DFT results

Sc4ZrPd5 in P4/mmm
functional: r2SCAN meta-GGA
G: 37.1 GPa
E-modulus: 101 GPa
Poisson's ratio: 0.37
ρ_calc: 7.41 g/cm3
incompressibility K: 125 GPa
universal elastic anisotropy index: 0.15

AgInW₂O₈ in P2/c, no. 13
functional: r2SCAN meta-GGA
average QTAIM charge of Ag: 0.83 e
average QTAIM charge of In: 2.05 e
average QTAIM charge of W: 3.08 e
average QTAIM charge of O: -1.13 e

C₁₁H₁₈CdO₁₀ in P-1, no. 2
functional: r²SCAN+rVV10
energy offset between the first and second valence bands: 0.01 eV

Cs3SrPb2F9 in P-3m1
functional: r2SCAN meta-GGA
E_form: -3.02 eV/atom